DFT results

With PBEsol, we obtain for Cd3SSe2 (#146) a hole mass (harmonic mean over directions) of 0.202 m_e.
With vdW-DF-C09, we obtain for MnNiP2S6 (#5) (remark: doubtful: the gap is so narrow that the bands may be inverted) a hole mass (harmonic mean over directions) of 0.706 m_e.
With PBEsol, we obtain for TlCaBr3 (#221) a hole mass (harmonic mean over directions) of 1.611 m_e.
With GFN1-xTB (tight binding), we obtain for 15R-SiC (#160) (biaxially strained by +1.5% in the (0001) plane, cell otherwise fixed) a hole mass (harmonic mean over directions) of 0.874 m_e, an energy relative to the unstrained cell of 7.979 meV/atom and a mean in-plane stress, positive in tension of 7.331 GPa. In the lab, unstrained SiC (α, P63mc) shows a hole mass of 1 m_e (weighted average).